First-principles data

[r²SCAN] Sr₂AlNbO₆ (strontium aluminum niobate) (space group Fm3̄m): magnetic moment = 0.00 μB per atom